DFT results

TiCoP [Pnma, orthorhombic] / HISS / density of states within about 0.4 eV of the Fermi level 0.186 states/eV per atom
Li2Ba2ZrS5 [C2/m], (010) surface, 8.0 Å film / HISS+SOC / electron affinity 2.38 eV
W2TiMoTe8 [Pmm2, orthorhombic], Ti_Te (q = 0) defect (next to 1 Mo and 2 W), cell size N_atoms = 24 / rVV10 / density of states within about 0.4 eV of the Fermi level 0.587 states/eV per atom
V4ZnC2S [P-6m2] / LDA / density of states within about 0.2 eV of the Fermi level 0.692 states/eV per atom
SrGa2O4 [I-42d, tetragonal], Sr_i (q = 0) defect, cell size N_atoms = 28 / r2SCAN+D3(BJ) / computed widest gap near the Fermi level 2.025 eV / computed gap between filled and empty levels 2.025 eV; vs measured: undoped SrGa2O4 (phase not stated): optical gap = 4.7 eV (optical absorption)
Cs2HfBr4ClI [I4mm, tetragonal] / LDA (remark: doubtful: it includes the strain energy of another functional's geometry) / formation energy -1.95 eV per atom
CaMgTi4O8 [Amm2, orthorhombic] / r²SCAN / mean distance from Mg to its 6 nearest neighbours 2.188 Å
KNiRhCl6 [P312, trigonal] / DD-r2SCANH / computed widest gap near the Fermi level 4.548 eV / computed gap between filled and empty levels 4.548 eV / largest spin moment on one atom 1.719 μB
NaInSeTe [Cc, monoclinic], Bi_Te defect, 1 of 8 replaced / HSE06 (remark: doubtful) / computed widest gap near the Fermi level 1.096 eV
ordered InP0.5Sb0.5, slab cut parallel to the (110) plane, thickness ≈ 9 Å, N substituted for the outermost P / PBEsol+D3 / electron affinity 4.12 eV
Mg3Nb6O11 [P-3m1, trigonal], Cr_Mg defect (6-fold site), 1 of 6 replaced / r2SCAN+rVV10 (remark: doubtful: the moment doesn't fit the electron count, so bands are partly filled on this k-mesh) / net spin moment of the cell 2.381 μB / largest spin moment on one atom 2.509 μB
Ba2Au2SnAs [P-6m2], neutral Ba vacancy, 24-atom cell / r²SCAN / density of states within about 0.4 eV of the Fermi level 0.496 states/eV per atom
RhBi2 [P-1, triclinic], V_Rh (q = 0) defect (site 2 of 2), cell size N_atoms = 24 / HSE06 / density of states within about 0.4 eV of the Fermi level 0.290 states/eV per atom
BaAg2SiSe2Te2 (100) surface [C2, monoclinic], 11.0 Å slab / TASK (remark: doubtful: the cells may differ in a second way, such as a distortion that only some of them made, so their differences needn't come from the stated change) / electron affinity 2.96 eV
AlNbCN [P3m1, trigonal], Hf_Nb defect (next to 1 C and 4 N), 1 of 12 replaced / rev-vdW-DF2 / density of states within about 0.4 eV of the Fermi level 0.179 states/eV per atom
BeZnTe2 [P-4m2, tetragonal] / r2SCAN+rVV10 / computed widest gap near the Fermi level 2.024 eV / computed gap between filled and empty levels 2.024 eV
monoclinic AlNbO4 [C2/m] / PBEsol (remark: doubtful) / electron effective mass 1.29 electron masses
Sr2CrTaO6 [I4/m, tetragonal], V_O (q = 0) defect (4-fold site), 30-atom supercell, referenced to the pure elements / r2SCAN+rVV10 (remark: not the ground state; doubtful: it includes the strain energy of another functional's geometry) / formation energy 6.31 eV
ordered CsCuS0.5Se0.5 [Amm2, orthorhombic], Cu_S (q = 0) defect, cell size N_atoms = 36 / GW (G0W0 from r2SCAN) (remark: doubtful) / computed widest gap near the Fermi level 1.583 eV
SnZrPtSTe4Se [Cm, monoclinic] / WC / computed band gap 0.00 eV
Sc5Al3 [P4/mmm, tetragonal], Sc_Al (q = 0) defect (site 1 of 2), cell size N_atoms = 32 / PBEsol / density of states within about 0.4 eV of the Fermi level 0.967 states/eV per atom
LiBaGaP2 (100) surface [C2/m, monoclinic], 10.8 Å slab / r2SCAN+D3(BJ) / surface energy 1.12 J/m²
Ca4PBr5 [C2/m], (010) surface, 6.2 Å film / HSE06 / surface energy 0.57 J/m²
Hf2S (10-11) surface [P63/mmc, hexagonal], 11.2 Å slab / TASK / computed band gap 0.00 eV
NaMnSi2O6 clinopyroxene (001) surface, 10.4 Å slab / HISS / largest spin moment on one atom 3.475 μB
Ru2PdNi3GeSi2 [Amm2, orthorhombic] / PET-OMat-S (machine-learned potential) / bulk modulus 206 GPa
Nb4AsP3 [Pm], neutral Nb vacancy (site 6 of 8), 32-atom cell, from the pure elements / PET-OMat-S+D3(BJ) (machine-learned potential) / formation energy 4.12 eV
BaInSnH [P3m1, trigonal] / TPSS / formation energy -0.49 eV per atom
CsAuO [I4/mmm, tetragonal] / PBEsol / formation energy -0.85 eV per atom
La3CrAl3Ge2 [P31m, trigonal], V_Ge (q = 0) defect, cell size N_atoms = 27 / PBEsol / density of states within about 0.4 eV of the Fermi level 0.546 states/eV per atom / spin polarisation near the Fermi level -4.34 % / net spin moment of the cell 8.074 μB / largest spin moment on one atom 2.709 μB
Cs2CaClI3 (010) surface [Immm, orthorhombic], 12.1 Å slab / HSE06 / computed band gap 4.81 eV
Pt4In [C2/c, monoclinic], Cd_In defect, 1 of 6 replaced / r²SCAN / lattice constant a 6.964 Å / lattice constant b 13.98 Å / lattice constant c 4.183 Å / mean distance from the doped site to its 13 nearest neighbours 2.901 Å / change in volume per atom -0.142 %